DFT results

compound; symmetry; system; method; remark; result
pseudomorphic Re/V(110); -; 1 monolayer; r2SCAN+rVV10; the slab's magnetism may be an artefact; "work function 4.86 eV; shortest adlayer–V(substrate) interatomic distance, first adlayer 2.53 angstrom; net atomic charge from Bader analysis, per first-layer atom -0.45 e; magnitude of the Hirshfeld spin moment per top-layer atom 0.00 Bohr magnetons; d-band centre of the outermost atomic layer, referenced to the Fermi energy -0.97 eV"
clean TiN(100); -; inhibitor layer of dichlorodimethylsilane (bound by SiMe2Cl2 → SiC2H6Cl* + Cl*), 1.78 nm² cell, 0.6 molecules per nm²; r2SCAN+rVV10; its electronic state is in doubt; work function 3.25 eV
OH* on Mo(111); -; 1.2 nm² cell; rev-vdW-DF2; at best metastable in rev-vdW-DF2; "eΦ at an adsorbate coverage of 13.3 per nm² 3.95 eV; layer-averaged Bader charge of the adsorbates at a surface density of 13.3 nm⁻² -0.59 e"
NiAl; Pm-3m; free-standing 1.07 nm thick (111) film, 13 atomic layers, both faces Al-terminated, with 7.1 F atoms/nm² adsorbed in an ordered layer on the top face; PBEsol on rescaled r2SCAN geometries; this method missed its lab check on elements' work functions; electron work function W, mean of the top and bottom sides 5.93 eV